With DFT (PBEsol), we obtain for monoclinic CsPtPb [P2₁/m] a net spin moment of 0.0 Bohr magnetons per atom.
With strained cells' stresses (r2SCAN), we obtain for Rb2Pd3S4 [Fddd] an input longitudinal modulus for the AMSET calculation of 41 GPa.
With DFT (r2SCAN), we obtain for rhombohedral RbIrS₂ [R3m] a power loss per hot electron to polar optical phonons of 0.447 eV/ps, an inverse polar-phonon emission rate of hot electrons of 27.9 fs, a hot-carrier effective mass for electrons of 0.517 m₀, a Fröhlich cooling rate of a hot hole of 0.738 eV/ps, a hot-hole polar optical phonon emission time of 17.1 fs and a hot-hole effective mass of 1.173 m₀.
Calculations on rhombohedral YBrF₂ [R3̄m] with hybrid DFT (HSE06) yield a calculated band gap of 6.2 eV.